## Sc2ZrPd (P4/mmm), (001)-plane biaxial strain: -1%
PBEsol results
mean Fermi velocity: 2.979 10⁵ m/s
energy relative to the unstrained cell: 1.616 meV/atom
mean in-plane stress, positive in tension: -1.399 GPa

## ScSe5 (Cmcm)
HSE06+D3(BJ) results
computed band gap: 0.0 eV